Calculated properties

We ran SevenNet-0 (machine-learned potential) on a Sb-for-Te substitution (SbTe) (next to 3 Mo) in WMoSe3Te in P3m1, No. 156 (1 of 6 replaced) (remark: doubtful: it includes the strain energy of another functional's geometry) and found that its substitution energy E_sub is 0.39 eV.